crystal & theory & remark & result \\
\hline
gas-phase reaction Ti(C5Me5)(OMe)3 + H2O → Ti(C5Me5)(OH)(OMe)2 + MeOH & CCSD(T)//PBE0-D3(BJ) & not checked against measurements & reaction enthalpy at 298 K 13.2 kJ/mol \\
gas-phase reaction Pt(MeCp)Me3 + HF → Pt(MeCp)Me2F + CH4 & r2SCAN-D4//PBE0-D3(BJ) & not checked against measurements & reaction enthalpy at 298 K -13.2 kJ/mol \\
gas-phase reaction ZnH(tBu) → ZnH2 + Me2C=CH2 & CCSD(T)//PBE0-D3(BJ) & not checked against measurements & reaction enthalpy at 298 K 81.8 kJ/mol \\
gas-phase reaction InH2(NHtBu) → InH + tBuNH2 & CCSD(T)//PBE0-D3(BJ) & not checked against measurements & reaction enthalpy at 298 K 17.1 kJ/mol \\
gas-phase reaction Se(NiPr2)2 → SeH(NiPr2) + iPrN=CMe2 & ωB97M(2)//PBE0-D3(BJ) & not checked against measurements & reaction enthalpy at 298 K 23.9 kJ/mol \\
the gas-phase reaction BH2(OiPr) → BH + iPrOH & CCSD(T)//PBE0-D3(BJ) & not checked against measurements & reaction enthalpy at 298 K 482.8 kJ/mol \\
exchange reaction Ga(C2H5)3(g) + BH3(g) → GaH(C2H5)2(g) + BH2CH2CH3(g) & ωB97M-V//ωB97X-D3(BJ) & not checked against measurements & reaction enthalpy at 298 K -31.1 kJ/mol; Gibbs energy of reaction at 100 °C and 1 bar -45.9 kJ/mol; Gibbs energy of reaction at 200 °C and 1 bar -50.5 kJ/mol; Gibbs energy of reaction at 300 °C and 1 bar -55.2 kJ/mol; Gibbs energy of reaction at 400 °C and 1 bar -60.0 kJ/mol \\
gas-phase reaction Mo(C6H6)(CO)3 → Mo(CO)3 + C6H6 & RPBE//PBE0-D3(BJ) & not checked against measurements & reaction enthalpy at 298 K 171.9 kJ/mol \\